1. Ge(100)-(2×1), with one H on each dimer atom, Cl atom (in Cl5Si2; bonded to Si; one of 5 alike) of the adsorbed product of the step Ge-H* + Si2Cl6 → Ge-Si(SiCl3)Cl2* + HCl (SiCl3 = trichlorosilyl), coverage 0.78 per nm²: PBEsol ΔSCF on r²SCAN+rVV10 geometries (remark: not checked against measurements; the product may have lower forms) ΔBE(Cl 2p3/2) vs. Cl bonded to Si in Si₂Cl₆(g) -1.62 eV
2. bare rutile-phase TiO₂ (110) substrate, Cl atom (in Cl3Si; bonded to Si, and to Ti of the surface; Cl-Si 2.18 Å, Cl-surface Ti 2.66 Å) of the adsorbed product of the step Si2Cl6 → SiCl3* + SiCl3* (SiCl3 = trichlorosilyl), coverage 0.87 per nm²: r²SCAN ΔSCF on r²SCAN+rVV10 geometries (remark: not checked against measurements; the product may have lower forms) ΔBE(Cl 2p3/2) vs. Cl bonded to Si in Si₂Cl₆(g) -1.74 eV, Cl 2p3/2 BE shift, initial-state part (reference: Cl bonded to Si in gas-phase Si₂Cl₆) -0.07 eV, core-hole screening part of the Cl 2p3/2 CLS relative to Cl bonded to Si in an isolated Si₂Cl₆ molecule -1.67 eV